intermediate in the aqueous oxidation of the Si-Si bond of SiH(SiH3)F-SiH3 (a cluster model of silicon) by H2O2 with NH3, 3 further explicit waters, etchant at 1 mol/L, its parts already together, multistep oxidation; at this point: adduct | B3LYP-D4/C-PCM | r(Si–Si_leaving) 2.357 Å | Si–O bond distance (new bond) 1.887 Å | bond angle between the newly attached and departing groups 92 °
three-N-backbonded Ga dangling bond plus OH near the interface between SiO<sub>2</sub> and the polar faces of Al<sub>0.25</sub>Ga<sub>0.75</sub>N, 0.6 Å into the Al0.25Ga0.75N from interface 1, the metal face, (0001), of Al0.25Ga0.75N against SiO2 | HSE06 (remark: one site in one model; the site was built around H, so may be tight; a lower structure may be missing; not checked against measurements) | E<sub>B</sub> vs. free OH radical, positive if bound, constant charge +1 1.32 eV
decomposition of chemisorbed or physisorbed CHCHC(CC)CC to surface-bound CCHC(CC)CC and H on Al/Ru-terminated RuAl(110) | rev-vdW-DF2 | C-H bond length in the transition state (breaking bond) 1.54 Å | ν<sub>imag</sub> of the transition state (magnitude, slab frozen) 715 cm⁻¹ | transition-state net Bader charge of the adsorbate -2.36 e | ΔZPE‡ (forward) -0.13 eV
one additional Br atom incorporated in an amorphous Ta<sub>2</sub>N matrix, mean over cells, without zero-point energy | PBEsol on rescaled r2SCAN geometries (remark: not checked against measurements; a cell of the glass isn't fully settled; the settled glass's own saddles weren't calculated, which makes the barrier unsure; an unconverged hop may be higher; for H in metallic glasses such barriers are mostly above the measured ones; a learned potential made the glass) | E<sub>a</sub> for permeation from Br<sub>2</sub>(g) per atom 3.94 eV
RhSi (P213), added Si atom, having taken the site of one Rh, which it pushed off | RPBE + dilute-defect thermodynamics (remark: not checked against measurements; a host atom left its site as it relaxed; may not be converged with the cell's size) | effective energy of formation of the defect at low temperature, stoichiometric crystal 4.53 eV
β-Si<sub>3</sub>N<sub>4</sub>(0001) surface with 6.0 NH<sub>2</sub> and 6.0 NH groups per nm², etch step (*N)2(*NH)SiF + HF(g) + HF(g) → (*N)2SiF2···*NH2 + HF(g) (HF adding across the Si-N back bond (to *NH), with a second HF as the proton's relay), 1.50 nm² cell | ωB97M-V//r2SCAN+rVV10 (remark: r2SCAN+rVV10 missed its lab check on barriers; a higher saddle may lie on the way) | activation energy E<sub>a</sub>, referenced to the adsorbed state 1.08 eV | apparent activation barrier relative to the separated reactants -0.37 eV | transition-state energy relative to the adsorbed products 0.11 eV | E<sub>a</sub>,overall (largest rise from any state to a later one, incl. desorption) 1.66 eV
Mg<sub>3</sub>CdTe<sub>4</sub> (P-43m), Mo<sub>i</sub> center, an ordered alloy, with the pure elements as reservoirs | rev-vdW-DF2 with HSE06 band edges (remark: a lower state may be missing; not checked against measurements) | E<sub>form</sub> (E<sub>F</sub> at midgap) 4.16 eV | defect charge state q (E<sub>F</sub> at midgap) 1 e
o-HfO<sub>2</sub> (Pca2<sub>1</sub>), Y<sub>Hf</sub> center, charge 0, spin 1/2, about C1 symmetry, nucleus: O with 2 Hf at 2.02 to 2.13 Å and 1 Y at 2.43 Å, 2.34 Å from the atom with the most spin | HSE06 (remark: a lower, rearranged state exists; the defect's images may have set the spin's place; the electron may be partly the host's own) | ¹⁷O isotropic hyperfine coupling constant -41.9 MHz | ¹⁷O anisotropic hfi parameter (A∥ − a)/2 -59.1 MHz | electric quadrupole interaction constant eQV_zz/h of O-17 -6.08 MHz | EFG asymmetry parameter η 0.49 | spin-up minus spin-down electron count in the atom's Voronoi cell 0.367 electrons | PAW-sphere s spin population of the atom 0.008 electrons
zircon (ZrSiO<sub>4</sub>), V<sub>O</sub> center, charge +1, spin 1/2, about Cs symmetry, nucleus: Zr with 7 O at 2.03 to 2.27 Å, 3.78 Å from the atom with the most spin | PBEsol on HSE06 geometries (remark: this charge is never the stable one) | e²qQ/h (⁹¹Zr) -51.2 MHz | spin-up minus spin-down electron count in the atom's Voronoi cell 0.082 electrons
clean rutile TiO<sub>2</sub>(110), ordered monolayer of the thiol C12H23F3S (R-SH → RS* + H*, R = 12,12,12-trifluorododecyl, H* on a surface anion), 3.49 molecules per nm², 2 per cell | rev-vdW-DF2 (remark: this kind of calculation missed its lab check; sensitive to the slab's thickness; such tilts were far too large) | average chain tilt angle with respect to the surface normal 53.5 °
Si(OH)<sub>3</sub>-OH + OH⁻ in water (Si-O bond cleavage), 6 further explicit waters, etchant at 1 mol/L, associative path | LC-ωPBE-D3(BJ)/SMD//B3LYP-D4 (remark: this method missed its lab check; the change with temperature is unreliable) | lg(k/s⁻¹) per bond from Eyring theory at 80 °C and c(etchant) = 1 mol/L 3.9
cubic Y2O3 (Ia-3), F on O's site next to interstitial H, charge -1, spin 1/2, about C1 symmetry, nucleus: Y with 5 O at 2.20 to 2.34 Å and 1 F at 2.35 Å, with the most spin | HSE06 | spin-up minus spin-down electron count in the atom's Voronoi cell 0.202 electrons | PAW-sphere s spin population of the atom 0.013 electrons | site-projected net spin of p character (PAW sphere) 0.024 electrons | d contribution to the site's PAW-sphere spin magnetisation 0.107 electrons | f-orbital spin population in the atom's PAW sphere 0.003 electrons
ZnSnO<sub>3</sub> glass, reaction Zn-O + NH3 → Zn-NH2 + H-O of one molecule with one Zn-O bond, at one 1.92 Å bond picked for a low transition state, with the attacked Zn bonded to 4 O, and the leaving O to 2 Zn and 1 Sn at angles of 123° and 125° to the bond | PBE0-D3(BJ) on r2SCAN+rVV10 geometries (remark: a learned potential made the glass; the attacked bond doesn't fully break) | calculated transition-state band gap at Γ 3.07 eV | calculated product-state energy gap of the cell at the Gamma point 3.04 eV
InP, Na<sub>In</sub> center, net spin 1 μB at charge -1 and 0 μB at charge -2 | HSE06 (remark: from an extrapolated curve; such values missed their lab check) | relaxation energy in charge state -1, from the equilibrium geometry of charge state -2 0.27 eV | HR factor, q = -1, starting at the q = -2 geometry 20
the reaction Al(CH3)3* → Al(CH3)2* + CH3* on Al-terminated θ-CuAl2(001) precovered with 2.2 hfac per nm², 1.83 nm² cell, hfac: hexafluoroacetylacetonate | r2SCAN+rVV10//rev-vdW-DF2 (remark: this method puts whole depositions too far uphill; the layer rearranges into a lower form than its reference; the surface itself rearranges; the layer has a lower arrangement that the search missed; the search may have missed a lower arrangement of the layer) | reaction energy with each species adsorbed separately -0.65 eV
amorphous oxide of In and Ga in the atomic ratio 1:2, O atom (bonded to 3 Ga at 1.87 to 1.93 Å), defect-free, quenched sample 4 | HSE06 on r2SCAN geometries (remark: such values missed their lab check; a learned potential made the glass) | oxygen-17 quadrupolar coupling C_Q 5.19 MHz
amorphous oxide of In and Ga in the atomic ratio 2:1, 14 O atoms (those within 4 Å of the defect) at an O vacancy holding one H (charge -1; as H on metal; the missing O was bonded to 3 In and 1 Ga; nearest metals In at 1.9 Å, Ga at 2.1 Å, In at 2.1 Å, In at 2.6 Å and In at 3.3 Å) | r2SCAN (remark: not checked against measurements; a learned potential made the glass; the structure isn't a minimum in HSE06; it may ionize in a larger cell; metals trap two of the electrons, and in HSE06 such forms are almost never as stable as charge +1; without the cell's charged background, about 0.2 eV higher per unit of positive charge) | average initial-state O 1s core-level binding energy shift relative to the same atoms in the defect-free structure -0.02 eV
isolated GaN(10-10) slab of 6 cation planes built from the P6_3mc wurtzite phase, 2×1 cell, bare, doped with 1 In for Ga per 33 Å² cell, dopants in the outermost cation layer | r2SCAN on r2SCAN+rVV10 geometries (remark: not checked against measurements) | solution energy (taking up wurtzite InN and giving off wurtzite GaN) 0.135 eV per In | E<sub>vac</sub> offset change vs. undoped film (dopant-side face − far face) -0.52 eV
InF<sub>3</sub> (01-12) surface, ligand transfer F* + SiCl3(CH3) → Cl* + SiFCl2(CH3), which hands Cl to a top In atom (originally bonded to 6 F), 1.17 nm² cell | HSE06-D3(BJ)//r2SCAN+rVV10 (remark: not checked against measurements) | ΔE<sub>ads</sub> before reaction (negative if bound) -0.53 eV | overall reaction energy, separated reactants to separated products -0.86 eV | ΔE from separated reactants to adsorbed products, prior to desorption -1.16 eV | reaction energy of the product desorption step 0.30 eV
TiAlN<sub>2</sub> (I4<sub>1</sub>/amd), interstitial I diffusion, at rest I takes a site of N and pushes that atom out | r2SCAN+rVV10 on rescaled r2SCAN geometries (remark: not checked against measurements; the small cell strains the interstitial, raising its energy; the small cell strains the saddle, raising its energy; a lower path may have been missed; reaching this path from the most stable site may cost more) | classical energy barrier to three-dimensional migration (no ZPE) 4.29 eV | migration energy E<sub>m</sub> for three-dimensional diffusion including r2SCAN ZPE 4.28 eV
the reaction HfH(NH2)(Cp)* → Hf(NH2)(Cp)* + H* on Hf/N-terminated HfN(100) | rev-vdW-DF2 | Hf-H bond length in the transition state (breaking bond) 3.37 Å | ν<sub>imag</sub> of the transition state (magnitude, slab frozen) 346 cm⁻¹ | transition-state net Bader charge of the adsorbate -0.56 e | ΔZPE‡ (forward) -0.07 eV
amorphous indium gallium zinc oxide with an atomic ratio of In:Ga:Zn = 2:1:2, In atom (bonded to 5 O at 2.04 to 2.29 Å), defect-free, quenched sample 5 | HSE06 on r2SCAN geometries (remark: such values missed their lab check, which had only other elements; a learned potential made the glass) | ¹¹⁵In quadrupole coupling C_Q (eQV_zz/h) 201 MHz
HI adsorbed on the Ru(0001) surface precovered with 5.9 × 10^14 Cl atoms/cm², 1.02 nm² cell | rev-vdW-DF2 (remark: this method missed its lab check on clean surfaces) | adsorption energy, with more negative values meaning stronger binding -0.86 eV
diffusion of the N vacancy along the Σ9 (221)[1-10] symmetric tilt grain boundary in rock-salt TiN | r2SCAN (remark: not checked against measurements) | energy barrier to migration along [1-10] 1.20 eV | energy barrier to migration along [11-4] 2.58 eV | migration barrier along the easiest direction, referenced to bulk -2.58 eV | migration barrier in the easiest direction minus the bulk's, plus the segregation energy -2.84 eV